When Mo(PF3)6* → Mo(PF3)5* + PF3* on Mo(110) precovered with 4.6 N atoms/nm² (in-plane cell area 1.75 nm²) is calculated with optB88-vdW//rev-vdW-DF2 (remark: the same calculation in rev-vdW-DF2 missed its lab check on clean surfaces' barriers; the layer rearranges into a higher form than its reference, and a lower one may exist; the search may have missed a lower arrangement of the layer; only an estimate, as no saddle converged; the clean surface's cell may differ in width; the clean surface's value is doubtful), the TS energy shift, covered minus clean surface, gas-referenced is 0.90 eV.

We ran r²SCAN+rVV10//rev-vdW-DF2 on the reaction Ir(MeCp)(cod)* → Ir(cyclo[C(CH2)CHCHCHCH])(cod)* + H* on Ir(211) precovered with 7.7 NH per nm² (1.82 nm² cell, cod: 1,5-cyclooctadiene) (remark: the same calculation in rev-vdW-DF2 missed its lab check on clean surfaces' barriers; it binds differently on the clean surface) and found that its TS energy shift, covered minus clean surface, gas-referenced is 4.75 eV.

We ran rev-vdW-DF2 on the dissociation of adsorbed SiH2I2 into adsorbed SiHI2 and H on Co/Si-terminated CoSi(100) with 20.5 preadsorbed Co atoms per nm² (in-plane cell area 1.17 nm²) (remark: this method missed its lab check on clean surfaces' barriers; the saddle is mainly another motion than the bond's breaking; it binds differently on the clean surface; the clean surface's value is doubtful; further bonds break past the saddle) and found that its TS energy shift, covered minus clean surface, gas-referenced is 0.50 eV.

We ran RPBE//rev-vdW-DF2 on the reaction CH3OH* → CH3* + OH* on Ru(0001) precovered with 1.3 (Cp) per nm² (in-plane cell area 1.59 nm²) (remark: a structure isn't fully relaxed; a lower path, on which other bonds change too, may exist; the clean surface's cell may differ in width) and found that its TS energy shift, covered minus clean surface, gas-referenced is -0.18 eV.

We ran optB88-vdW//rev-vdW-DF2 on the reaction CH3OH* → CH3* + OH* on Rh(211) precovered with 1.7 (MeCp) per nm² (in-plane cell area 1.78 nm²) (remark: the same calculation in rev-vdW-DF2 missed its lab check on clean surfaces' barriers; the layer has a lower arrangement that the search missed; a lower path, on which other bonds change too, may exist; the clean surface's cell may differ in width) and found that its TS energy shift, covered minus clean surface, gas-referenced is 0.23 eV.

We ran RPBE//rev-vdW-DF2 on the Si2Cl6* → SiCl2SiCl3* + Cl* elementary reaction on Si-terminated NbSi2 ((10-12) facet) with an Cl precoverage of 7.8 per nm² (in-plane cell area 1.53 nm²) (remark: the surface itself rearranges; counts from the reactant's rearranged layer; only an estimate, as no saddle converged; it binds differently on the clean surface) and found that its TS energy shift, covered minus clean surface, gas-referenced is 2.83 eV.

We ran RPBE//rev-vdW-DF2 on the reaction Ni(tmeda)Cl2* → Ni(CH3N(CH2)CH2CH2N(CH3)CH3)Cl2* + H* on Ni/Si-terminated NiSi(111) precovered with 5.2 Cl per nm² (1.54 nm² cell, tmeda: tetramethylethylenediamine) (remark: the layer rearranges into a higher form than its reference, and a lower one may exist; the search may have missed a lower arrangement of the layer; may be bound too weakly, as this method favours another spin; it binds differently on the clean surface) and found that its TS energy shift, covered minus clean surface, gas-referenced is 1.81 eV.

When the dissociation of Si3H8* into SiH3SiHSiH3* and H* on the Si-terminated Mo3Si(110) surface precovered with 8.9 Si atoms/nm² (in-plane cell area 1.35 nm²) is calculated with r²SCAN+rVV10//rev-vdW-DF2 (remark: the same calculation in rev-vdW-DF2 missed its lab check on clean surfaces' barriers; the barrier may be too low, as DFT didn't follow the whole path; it binds differently on the clean surface), the TS energy shift, covered minus clean surface, gas-referenced is 1.61 eV.

We ran RPBE//rev-vdW-DF2 on the reaction CHC* → C2* + H* on Ru/Si-terminated CsCl-type RuSi(110) precovered with 14.4 Si per nm² (0.97 nm² cell) (remark: the barrier may be too high, as the path starts above the reactants' lowest state; the surface itself rearranges) and found that its TS energy shift, covered minus clean surface, gas-referenced is 0.26 eV.

We ran optB88-vdW//rev-vdW-DF2 on the reaction SiH3Cl* → SiH3* + Cl* on Si-terminated CoSi2(111) precovered with 9.9 Cl per nm² (1.12 nm² cell) (remark: the same calculation in rev-vdW-DF2 missed its lab check on clean surfaces' barriers; the layer has a lower arrangement that the search missed; the saddle has no imaginary mode on a rigid slab; the layer rearranges into a higher form than its reference, and a lower one may exist; may include a further rebuilding of the surface; DFT didn't follow the whole path; it binds differently on the clean surface) and found that its TS energy shift, covered minus clean surface, gas-referenced is 3.21 eV.